First-principles data

Cr$_{3}$Ge (P6$_{3}$/mmc) by GGA-PBEsol => density of states within about 0.2 eV of the Fermi level 0.940 states/eV per atom